DFT results

Task: estimate the r2SCAN-D4/SMD//B3LYP-D4 with 12 explicit outer waters result for the aqueous equilibrium [Zn(C3H3O4)(H2O)5]⁺ ⇌ [Zn(C3H2O4)(H2O)4] + H2O + H⁺ (ligand, in any protonation state: malonate) (remark: the same calculation in ωB97M-V/SMD missed its lab check; the method's mean absolute error on like measurements is 2.6 log units).
Answer: pKa at 25 °C 0.0

Q: What does ωB97M-V/SMD//B3LYP-D4 with no outer waters and a literature proton hydration energy give for the proton dissociation step [Ce(HO$_{2}$)(H$_{2}$O)$_{6}$]^2+ <=> [Ce(HO$_{2}$)(OH)(H$_{2}$O)$_{5}$]^+ + H^+ in water (ligand, in any protonation state: peroxide) (remark: this method missed its lab check; the method's mean absolute error on like measurements is 4.1 log units)?
A: The pKa at 25 °C is 9.6 and the standard Gibbs energy of reaction at 25 °C is 54.6 kJ/mol.

Task: estimate the ωB97M-V/C-PCM//B3LYP-D4 with no outer waters and a literature proton hydration energy result for the aqueous equilibrium [Bi(H2PO4)(H2O)7]²⁺ ⇌ [Bi(H2PO4)(OH)(H2O)4]⁺ + 2 H2O + H⁺ (ligand, in any protonation state: phosphate) (remark: the same calculation in ωB97M-V/SMD missed its lab check).
Answer: pKa at 25 °C -5.3

Task: estimate the PBE0-D3(BJ)/SMD//B3LYP-D4 with no outer waters and a literature proton hydration energy result for the aqueous equilibrium [CoCl5(H2O)]²⁻ ⇌ [CoCl5(OH)]³⁻ + H⁺ (remark: the same calculation in ωB97M-V/SMD missed its lab check; the method's mean absolute error on like measurements is 4.1 log units; a closed shell was kept, though an open one is lower; a species may have a lower form).
Answer: pKa at 25 °C 19.6

Task: estimate the PBE0-D3(BJ)/SMD//B3LYP-D4 with no outer waters and a literature proton hydration energy result for the aqueous deprotonation reaction [Zn(C$_{2}$H$_{7}$O$_{7}$P$_{2}$)(H$_{2}$O)$_{4}$]⁺ → [Zn(C$_{2}$H$_{6}$O$_{7}$P$_{2}$)(H$_{2}$O)$_{4}$] + H⁺ (ligand, in any protonation state: 1-hydroxyethane-1,1-diphosphonate) (remark: the same calculation in ωB97M-V/SMD missed its lab check; the method's mean absolute error on like measurements is 4.1 log units).
Answer: pKa at 25 °C 0.6

Q: What does ωB97M-V/C-PCM//B3LYP-D4 with no outer waters and a literature proton hydration energy give for the ionization of neutral CuF$_{2}$(H$_{2}$O)$_{4}$ in water yielding the CuF$_{2}$(OH)(H$_{2}$O)⁻ anion, H⁺ and 2 H$_{2}$O (remark: the same calculation in ωB97M-V/SMD missed its lab check)?
A: The pKa at 25 °C is 10.2.

Q: What does ωB97M-V/C-PCM//B3LYP-D4 with no outer waters and a literature proton hydration energy give for the conversion of aqueous [Zn(C$_{2}$H$_{8}$N$_{2}$)(H$_{2}$O)$_{4}$]²⁺ to [Zn(C$_{2}$H$_{8}$N$_{2}$)(OH)(H$_{2}$O)$_{2}$]⁺ and H⁺ accompanied by loss of one H$_{2}$O (ligand, in any protonation state: ethylenediamine) (remark: the same calculation in ωB97M-V/SMD missed its lab check)?
A: The pKa at 25 °C is 6.7.

Q: What does PBE0-D3(BJ)/SMD//B3LYP-D4 with 12 explicit outer waters give for the conversion of aqueous [Fe(NH$_{3}$)$_{2}$(H$_{2}$O)$_{4}$]²⁺ to [Fe(NH$_{3}$)$_{2}$(OH)(H$_{2}$O)$_{2}$]⁺ and H⁺ accompanied by loss of one H$_{2}$O (remark: the same calculation in ωB97M-V/SMD missed its lab check; the method's mean absolute error on like measurements is 2.2 log units)?
A: The pKa at 25 °C is 5.7.

Q: What does LC-ωPBE-D3(BJ)/SMD//B3LYP-D4 with no outer waters and a literature proton hydration energy give for the aqueous equilibrium [Fe(C2H5NO2)(OH)(H2O)4]²⁺ ⇌ [Fe(C2H4NO2)(OH)(H2O)3]⁺ + H2O + H⁺ (ligand, in any protonation state: glycinate) (remark: the same calculation in ωB97M-V/SMD missed its lab check; the method's mean absolute error on like measurements is 4.1 log units)?
A: The pKa at 25 °C is 0.1.

Task: estimate the LC-ωPBE-D3(BJ)/SMD//B3LYP-D4 with no outer waters and a literature proton hydration energy result for the aqueous deprotonation reaction [Fe(C$_{6}$H$_{4}$O$_{2}$)(H$_{2}$O)$_{4}$]⁺ → [Fe(C$_{6}$H$_{4}$O$_{2}$)(OH)(H$_{2}$O)$_{3}$] + H⁺ (ligand, in any protonation state: catecholate) (remark: the same calculation in ωB97M-V/SMD missed its lab check; the method's mean absolute error on like measurements is 4.1 log units; a ligand is largely a radical, so the oxidation state is only formal).
Answer: pKa at 25 °C 12.0

Task: estimate the PBE0-D3(BJ)/SMD//B3LYP-D4 with no outer waters and a literature proton hydration energy result for the proton dissociation step [AlF(H$_{2}$O)$_{5}$]^2+ <=> [AlF(OH)(H$_{2}$O)$_{4}$]^+ + H^+ in water (remark: the same calculation in ωB97M-V/SMD missed its lab check; the method's mean absolute error on like measurements is 4.1 log units).
Answer: pKa at 25 °C 1.4

Task: estimate the r2SCAN-D4/SMD//B3LYP-D4 with no outer waters and a literature proton hydration energy result for the aqueous equilibrium [Zr(OH)(H2O)6]³⁺ + H2O ⇌ [Zr(OH)2(H2O)6]²⁺ + H⁺ (remark: the same calculation in ωB97M-V/SMD missed its lab check; the method's mean absolute error on like measurements is 4.0 log units).
Answer: pKa at 25 °C -4.4

Q: What does r2SCAN-D4/SMD//B3LYP-D4 with 12 explicit outer waters give for the deprotonation of [Ta(HPO$_{4}$)(OH)$_{3}$(H$_{2}$O)$_{2}$] to [Ta(HPO$_{4}$)(OH)$_{4}$(H$_{2}$O)]⁻ and H⁺ in aqueous solution (ligand, in any protonation state: phosphate) (remark: the same calculation in ωB97M-V/SMD missed its lab check; the method's mean absolute error on like measurements is 2.6 log units)?
A: The pKa at 25 °C is 6.4.

Q: What does ωB97M-V/SMD//B3LYP-D4 with no outer waters and a literature proton hydration energy give for the proton dissociation step [Mn(NH$_{3}$)(H$_{2}$O)$_{5}$]^3+ <=> [Mn(NH$_{3}$)(OH)(H$_{2}$O)$_{4}$]^2+ + H^+ in water (remark: this method missed its lab check; the method's mean absolute error on like measurements is 4.1 log units)?
A: The pKa at 25 °C is -9.6 and the standard Gibbs energy of reaction at 25 °C is -54.6 kJ/mol.

Q: What does ωB97M-V/SMD//B3LYP-D4 with 12 explicit outer waters plus a DLPNO-CCSD(T) correction found without them give for the aqueous equilibrium C7H4NO4⁻ ⇌ C7H3NO4²⁻ + H⁺ (ligand, in any protonation state: dipicolinate) (remark: the method's mean absolute error on like measurements is 1.0 log units; a structure keeps a stray imaginary mode)?
A: The pKa at 25 °C is 5.7.

Q: What does DLPNO-CCSD(T)/CBS//B3LYP-D4 plus ωB97M-V/SMD solvation with no outer waters and a literature proton hydration energy give for aqueous dissociation ([In(C$_{2}$HO$_{4}$)(H$_{2}$O)$_{6}$]^2+ = [In(C$_{2}$O$_{4}$)(H$_{2}$O)$_{4}$]^+ + 2 H$_{2}$O + H^+) (ligand, in any protonation state: oxalate) (remark: the same calculation in ωB97M-V/SMD missed its lab check; the method's mean absolute error on like measurements is 4.4 log units)?
A: The pKa at 25 °C is -10.4.